First-principles data

[r2SCAN meta-GGA] O6 Sb1 Ti1 Yb1 in #149: ⟨q_Bader⟩(Yb) = 2.28 e, ⟨q_Bader⟩(Ti) = 2.36 e, ⟨q_Bader⟩(Sb) = 3.08 e, ⟨q_Bader⟩(O) = -1.29 e
[r²SCAN+U] CsMnCl3·2H2O in Pcca: maximum local spin magnetic moment μ_spin within a sphere = 4.28 Bohr magnetons, energy of the most stable non-altermagnetic spin configuration with respect to the most stable altermagnetic one = -0.1 meV per magnetic atom [lab value: ordered moment = 4 μB (for Mn, 0 K, neutron diffraction)]
[r2SCAN meta-GGA] Ca3 Cu8 Ga3 in #12: interband contribution to ε2 at 3 eV = 8.0, interband contribution to ε2 at 5 eV = 4.9
[r2SCAN meta-GGA] Ag2 Ba1 In2 Mg1 in #164: electron occupation of the 5p subshell per indium atom = 2.9, centre of gravity of the occupied In 5p states with respect to the Fermi energy = -2.04 eV
[r2SCAN meta-GGA] K2 O5 Os1 Sr1 in #71: mean Bader atomic volume of potassium = 18.9 Å^3, mean Bader atomic volume of strontium = 17.8 Å^3, mean Bader atomic volume of osmium = 9.7 Å^3, mean Bader atomic volume of oxygen = 14.4 Å^3
[r2SCAN meta-GGA] Ge2 In3 La2 in #12: hyperbolic window width = 0.00 eV, average imaginary part of the interband relative permittivity (800–2500 nm) = 43
[r2SCAN meta-GGA] Cu6 Fe1 Zn3 in #11: nearest-neighbour Cu–Cu distance = 2.53 Å, Fe–Zn nearest-neighbor distance = 2.53 Å, Cu–Zn nearest-neighbor distance = 2.55 Å
[r2SCAN meta-GGA] B4 Ca1 Co4 in #86: formation energy per atom = -0.3 eV atom⁻¹
[r2SCAN meta-GGA] Mg3 Sr2 in #43: elastic stiffness constant C44 = 9.7 GPa, elastic stiffness constant C55 = 9.4 GPa, elastic stiffness constant C66 = 15.2 GPa
[r2SCAN meta-GGA] Ca1 Mg2 Ni1 Sr1 in #123: bare intraband plasma frequency ħω_p = 3.81 eV, lowest bare plasma energy over all polarisations = 3.57 eV, position of the lowest plasmon resonance = 10.33 eV, plasmonic quality factor −ε1/ε2 at 633 nm = 0.24, absorptance averaged over the solar spectrum in the opaque limit = 43 %, T_vis of a 10 nm film = 36 %
[r²SCAN+rVV10 shifted to the HSE06 gap] C2H6ClN5O4 in #2: direct optical absorption onset E_onset at 1 μm⁻¹ = 5.83 eV, theoretical blueshift of the absorption onset from the bandgap = 0.15 eV, direct optical absorption onset E_onset at 10 μm⁻¹ = 5.91 eV, direct optical absorption coefficient α at λ = 589 nm = 0.00 per μm, ideal PCE at 0.5 μm absorber thickness (direct transitions only) = 0.0 %
[r2SCAN meta-GGA] Ga1 Ru4 Sc1 Zr2 in #166: interband contribution to ε2 at 3 eV = 21, interband contribution to ε2 at 5 eV = 15
[r2SCAN meta-GGA] Ni1 Sb1 Sn1 in #31: intensity reflection coefficient at 450 nm = 64 %, intensity reflection coefficient at 550 nm = 62 %, intensity reflection coefficient at 633 nm = 64 %, intensity reflection coefficient at 650 nm = 64 %
[r2SCAN meta-GGA] Cu1 Pd2 Pt2 in #166: interband contribution to ε2 at 0.5 eV = 164, interband contribution to ε2 at 0.75 eV = 84, interband contribution to ε2 at 1 eV = 70, interband contribution to ε2 at 1.25 eV = 42, interband contribution to ε2 at 1.5 eV = 32, interband contribution to ε2 at 2 eV = 19
[r2SCAN meta-GGA] Ag2 Ga1 Mg4 in #166: hyperbolic window width = 0.00 eV, average imaginary part of the interband relative permittivity (800–2500 nm) = 50
[r2SCAN meta-GGA] Co3 Ga16 Ho4 in #123: intensity reflection coefficient at 450 nm = 57 %, intensity reflection coefficient at 550 nm = 57 %, intensity reflection coefficient at 633 nm = 58 %, intensity reflection coefficient at 650 nm = 58 %
[r²SCAN+U shifted to the HSE06 gap] Co1 F4 Mg1 in #109: n∞ = 1.46, optical permittivity ε_opt = 2.13, index of refraction n for 589 nm light = 1.47, long-wavelength Δn = 0.018, 589 nm birefringence = 0.018, Abbe number Vd = 87
[r2SCAN meta-GGA] Al1 Co2 Si2 in #164: color coordinate L* = 68, a* value = 3, CIELAB yellow-blue coordinate b* = 2, CIELAB chroma = 3
[r2SCAN meta-GGA] Cu2 In1 S2 Se1 in #9: formation energy per atom = -0.5 eV atom⁻¹
[r2SCAN meta-GGA] Sn4 V6 Y1 in #166: formation energy per atom = -0.3 eV atom⁻¹
[r2SCAN meta-GGA] Ca2 Pt4 Sc3 in #14: formation energy per atom = -1.2 eV atom⁻¹
[r²SCAN+U] Co1 O6 Se1 Sr1 in #5: Se–O nearest-neighbor distance = 1.79 Å, Co–O nearest-neighbor distance = 1.82 Å, Sr–O nearest-neighbor distance = 2.50 Å
[r2SCAN meta-GGA] Cu5 In1 Zn4 in #123: Cu–Zn nearest-neighbor distance = 2.53 Å, Cu–In nearest-neighbor distance = 2.79 Å
[r²SCAN+U] Np1 O6 V2 in #12: ⟨q_Bader⟩(Np) = 2.67 e, ⟨q_Bader⟩(V) = 2.22 e, ⟨q_Bader⟩(O) = -1.18 e
[HSE06 hybrid DFT] KNiAsF6 in P3: maximum absolute local magnetic moment on Ni (atomic-sphere integration) = 1.73 Bohr magnetons
[r²SCAN+U+rVV10] Au1 Cl8 Fe2 Tl1 in #2: Fe–Cl nearest-neighbor distance = 2.18 Å, Au–Cl nearest-neighbor distance = 2.29 Å, Tl–Cl nearest-neighbor distance = 3.27 Å
[r²SCAN+U] Mg1 Mn6 O24 P6 in #1: electron occupation of the 3d subshell per manganese atom = 5.0, occupied Mn 3d band center relative to the valence band maximum = -3.27 eV, electron occupation of the 3p subshell per phosphorus atom = 1.0, occupied P 3p band center relative to the valence band maximum = -5.96 eV, electron occupation of the 2p subshell per oxygen atom = 5.1, occupied O 2p band center relative to the valence band maximum = -3.82 eV
[r2SCAN meta-GGA] Cu2 Pt3 in #164: formation energy per atom = -0.1 eV atom⁻¹
[r²SCAN+U+rVV10] F12 Ta2 V1 in #2: unsigned quadrupole coupling constant (QCC) of V = 0.661 MHz, V NQR frequency ν_NQR (highest line) = 0.135 MHz
[r2SCAN meta-GGA] Al2 Pd8 Pt1 in #12: G-modulus = 52.6 GPa, Young's modulus of elasticity = 144 GPa, Poisson ratio = 0.37, mass per unit volume = 11.3 g/cc, hydrostatic bulk modulus = 183 GPa, universal anisotropy index A^U = 1.8
[r²SCAN+U+rVV10] alpha-VO(SO4): me* (DOS) = 2.3 mₑ, NC (300 K) = 9e+19 cm^-3, CB1–CB2 separation within the CBM spin channel = 0.00 eV, exchange splitting between the conduction band minima of the two spin channels = 0.77 eV, mh* = 8.0 mₑ, effective hole mass for density of states calculations = 5.5 mₑ
[r2SCAN meta-GGA] LaPdCuGa in R3m: density of states at the Fermi level = 0.62 per eV per atom